Calculated properties

ωB97X-D3(BJ) gives the pre-reaction complex of the gas-phase ligand exchange RhCl(PF3)2 + Al(C2H5)3 → Rh(C2H5)(PF3)2 + Al(C2H5)2Cl (singlet) a Rh-Cl bond length (bond that breaks during the reaction) of 2.33 Å, a Mayer bond index of the Rh-Cl bond that the reaction cleaves of 0.82, an Al-C bond length (bond that breaks during the reaction) of 2.18 Å, a Mayer bond index of the Al-C bond that the reaction cleaves of 0.45, a r_Rh–C (bond formed during the reaction) of 2.19 Å and a Mayer bond order for the rhodium–carbon bond established in the course of the reaction of 0.65. ωB97X-D3(BJ) gives the TS for the homogeneous vapor-phase exchange of ligands that converts RhCl3 and GeH4 into RhHCl2 and GeH3Cl (triplet path) a Rh···Cl separation in the bond undergoing cleavage of 2.35 Å, a Mayer bond order (MBO) of the Rh–Cl bond being broken of 0.77, a Ge···H separation in the bond undergoing cleavage of 2.30 Å, a Mayer bond order (MBO) of the Ge–H bond being broken of 0.07, an incipient Rh–H bond distance of 1.50 Å and a Rh–H Mayer bond order (forming bond) of 0.85.